Computed values

Pt9GaSn2 in P4/mmm was studied in r²SCAN, where its states at the Fermi level per eV per atom of its element (Pt 5d) equals 0.53, its states at the Fermi level per eV per atom of its element (Ga 4s) equals 0.001, its states at the Fermi level per eV per atom of its element (Ga 4p) equals 0.018, its states at the Fermi level per eV per atom of its element (Sn 5s) equals 0.00 and its states at the Fermi level per eV per atom of its element (Sn 5p) equals 0.025.